Simulation summary

Within r²SCAN+rVV10, the reaction Si-H* + MoOCl4 → Si-(MoOCl4·H)* on (101)-oriented α-cristobalite SiO<sub>2</sub> with surface Si–H species at an areal density of 4.9 nm⁻² (1.63 nm² periodic slab model) is found to have a Bader atomic charge of the Si atom taking part in the reaction, at the transition state of 3.28 e, a Bader atomic charge of the H atom taking part in the reaction, at the transition state of -0.57 e, a Bader atomic charge of the Mo atom taking part in the reaction, at the transition state of 2.35 e and a Bader atomic charge of the O atom taking part in the reaction, at the transition state of -0.93 e.